Simulation summary

We ran r²SCAN on Ge_Ni at the (110) APB in NiAl (nickel monoaluminide) (No. 221) (1/2[1-11] shift, after a sideways translation away from the ideal geometry) and found that its nearest-neighbour distance of Ge at the site closest to the fault plane is 2.444 Å, its QTAIM charge of Ge at a site remote from the fault is -1.64 e, its nearest-neighbor distance of Ge far from the fault is 2.585 Å and its relaxation volume at a bulk-like site far from the fault plane is 7.4 Å^3. When interstitial Ge in organosilicate glass (SiCOH) with a CH3/Si ratio of 2/3 (in the 0 charge state, mean over the most stable site of each cell) is calculated with r²SCAN (remark: this method missed its lab check; the glass is a bond-switching model), the d_min(Ge–X), X = any neighbouring atom is 1.56 Å. When Ge interstitial in a-Si3N4 (in the +4 charge state, mean over the most stable site of each cell) is calculated with r²SCAN (remark: this method missed its lab check; a learned potential made the glass; the guest binds to a flaw of the glass in some cells), the d_min(Ge–X), X = any neighbouring atom is 1.80 Å. When Ge on Al's site at the antiphase boundary on (110) in AlAs (F-43m) (after sliding sideways from the ideal structure, charge +1) is calculated with r²SCAN, the nearest-neighbour distance of Ge at the site closest to the fault plane is 2.459 Å and the nearest-neighbor distance of Ge far from the fault is 2.455 Å. When Ge interstitial in a-Al2O3 (in the +4 charge state, mean over the most stable site of each cell) is calculated with r²SCAN (remark: this method missed its lab check; a learned potential made the glass), the d_min(Ge–X), X = any neighbouring atom is 1.75 Å. When germanium on the phosphorus site at the undissociated screw dislocation in GaP (gallium phosphide) (No. 216) (Burgers vector 1/2⟨110⟩, line along ⟨110⟩, core structure: glide set, reconstructed with a double period, one defect per 15.4 Å of line) is calculated with r²SCAN, the d_NN(Ge), bulk, q = -1 is 2.37 Å and the net charge on the germanium atom from Löwdin population analysis, for the bulk defect with total charge -1 is -0.18 e.